| Crystal | Space group | Case | Method | Remark | Result |
|---|---|---|---|---|---|
| Si3Ge2Sn | Imm2 | - | PET-OMAD-S (machine-learned potential) | - | VRH shear modulus G 36.09 GPa; E_VRH 92.32 GPa; Poisson's ratio (Voigt–Reuss–Hill average) 0.279; estimated Vickers hardness (empirical correlation) 5.450 GPa; vL (polycrystal) 5.298 km/s; polycrystalline transverse sound velocity 2.934 km/s |
| trigonal SiGe | P-3m1 | +3% biaxial strain parallel to (0001) | PBE | - | a 4.070 Å; c-axis lattice parameter 19.43 Å; D_calc 3.600 g/cm^3; nearest-neighbor distance averaged over all atoms 2.451 Å; shortest Si–neighbor distance in the first coordination shell 2.444 Å; first-shell Si bond distance (max.) 2.478 Å |
| In2GaSc2Sb5 | Imm2 | - | MACE-MPA-0 (machine-learned potential) | without LO-TO splitting | highest optical phonon frequency at Γ 187 cm⁻¹ |
| cubic antiperovskite SnCa3O | - | -0.75% biaxial strain parallel to (001) | optB86b-vdW | without LO-TO splitting | highest optical phonon frequency at Γ 320 cm⁻¹ |
| rhombohedral AlInSe3 | R-3c | at 4 GPa | PBE | - | a 6.699 Å; c-axis lattice parameter 17.10 Å; D_calc 5.679 g/cm^3; nearest-neighbor distance averaged over all atoms 2.534 Å; shortest Al–neighbor distance in the first coordination shell 2.526 Å; first-shell Al bond distance (max.) 2.526 Å |
| tetragonal Ta2PbLi2O7 | I4/mmm | - | PBE | - | average electron effective mass 0.46 mₑ |
| tetragonal BaFCl | P4/nmm | - | PBEsol+D3 | - | harmonic mean of the directional hole effective masses 1.512 mₑ |
| monoclinic ZrCu | Cm | -2% biaxial strain parallel to (100) | PBE | - | density of states within about 0.2 eV of the Fermi energy 1.013 states/eV per atom |
| rhombohedral ZnScInO4 | R3m | - | LDA | - | D_calc 5.607 g/cm^3; nearest-neighbor distance averaged over all atoms 2.009 Å; a 3.371 Å; c-axis lattice parameter 26.11 Å; avg. NN distance at the Sc site (5 neighbors) 2.005 Å |
| rhombohedral BeGeS3 | R3m | -2.4% biaxial strain parallel to (0001) | PBE+D3(BJ) | - | strain perpendicular to the (0001) plane 0.873 % |
| trigonal Zn2CdS3 | P3m1 | -2.4% [1-100] uniaxial strain | r2SCAN | - | average transverse strain 0.761 % |
| trigonal HfWS3Se | P3m1 | - | rev-vdW-DF2 | - | average volume per atom 20.7 A^3/atom |
| rhombohedral cadmium gallate | R3m | - | PBEsol | doubtful: the cell is unstable against strain in DFT | elastic stiffness c11 -399.7 GPa; elastic stiffness c12 686.2 GPa; elastic stiffness c13 69.82 GPa; elastic stiffness c33 232.9 GPa; elastic stiffness c44 -134.1 GPa |
| tetragonal W6Ta | I4/mmm | - | EAM (force field) | - | VRH shear modulus G 141.6 GPa; E_VRH 365.1 GPa; elastic stiffness c11 465.9 GPa; elastic stiffness c12 199.8 GPa; elastic stiffness c13 201.3 GPa; elastic stiffness c33 462.2 GPa |
| CdMnSeTe | R3m | +2% uniaxial strain along [0001], other dimensions held | PBEsol | not the ground state; doubtful | average electron effective mass 0.05 mₑ |
| tetragonal Ti2AlKO6 | P4/mmm | - | PBE | - | lowest q = 0 optical phonon frequency ν_opt (minus sign if imaginary) -335.4 cm⁻¹ |
| CuGaSiO4 | Cc | +0.5% biaxial strain in the (001) plane | r2SCAN | - | average electron effective mass 1.07 mₑ |
| orthorhombic Nb2TaCN2 | Imm2 | - | SCAN | - | density of states within about 0.2 eV of the Fermi energy 0.263 states/eV per atom |
| tetragonal TaAlPb2O6 | P4/mmm | - | GW (G₀W₀@PBEsol) | - | calculated electronic band gap 2.86 eV |
| orthorhombic Sn2TaSc | Pmn2_1 | - | PBEsol | - | a 4.209 Å; cell length b 7.296 Å; c-axis lattice parameter 5.518 Å; D_calc 9.081 g/cm^3; nearest-neighbor distance averaged over all atoms 2.805 Å |
| orthorhombic MnCrO4 | Cmmm | -0.75% [100] uniaxial strain | PET-OMat-S (machine-learned potential) | - | elastic strain energy 0.673 meV per atom; σ (uniaxial, tension positive) -2.959 GPa |
| rhombohedral GeSi3C4 | R3m | at 20 GPa | PBEsol | - | a 2.836 Å; c-axis lattice parameter 34.06 Å; D_calc 4.303 g/cm^3; nearest-neighbor distance averaged over all atoms 1.780 Å; shortest C–neighbor distance in the first coordination shell 1.699 Å; first-shell C bond distance (max.) 1.943 Å |
| Cd3SnSe3Te | P3m1 | on the lattice of Cd3ZnSe3Te | HSE06 | - | calculated minimum direct energy gap 1.288 eV |
| tetragonal PbInAg6 | P4/mmm | - | PBEsol | - | density of states within about 0.2 eV of the Fermi energy 0.290 states/eV per atom |